DFT results

Q: What does r2SCAN give for a silver substitutional on zirconium (AgZr) in m-ZrO2 (charge state -3) (remark: such values missed their lab check, which had only other elements)?
A: The initial-state Zr 3d BE shift vs. pristine bulk (one atom, 3.3 Å from defect center) is -0.70 eV, the zirconium 3d initial-state core-level shift (CLS) in binding energy with respect to the pristine crystal, for the one atom with the lower value among 2 inequivalent types 3.4 Å from the center of the defect is -0.65 eV, the initial-state Zr 3d core-level binding energy shift relative to the pristine crystal, averaged over 2 atoms at 3.4 Å from the defect center (higher value of 2 inequivalent site types at that distance) is -0.54 eV, the zirconium 3d initial-state core-level shift (CLS) in binding energy with respect to the pristine crystal, for the one atom with the lower value among 2 inequivalent types 3.5 Å from the center of the defect is -0.71 eV, the initial-state Zr 3d core-level binding energy shift relative to the pristine crystal, averaged over 2 atoms at 3.5 Å from the defect center (higher value of 2 inequivalent site types at that distance) is -0.55 eV and the initial-state Zr 3d BE shift vs. pristine bulk (one atom, 3.9 Å from defect center) is -0.80 eV.

Q: What does r2SCAN give for a complex of an oxygen-site vacancy and a tantalum substitutional on hafnium (VO–TaHf) in HfZrO4 [Pc] (polar orthorhombic phase, alternating Hf/Zr (001) layers, charge state -1, O site coordinated by 2 Hf (2.12–2.24 Å) and 2 Zr (2.15–2.26 Å)) (remark: such values missed their lab check, which had only other elements)?
A: The initial-state Zr 3d BE shift vs. pristine bulk (one atom, 2.4 Å from defect center) is -0.97 eV, the initial-state Hf 4f BE shift vs. pristine bulk (one atom, 2.5 Å from defect center) is -0.34 eV and the initial-state Zr 3d BE shift vs. pristine bulk (one atom, 2.6 Å from defect center) is -0.73 eV.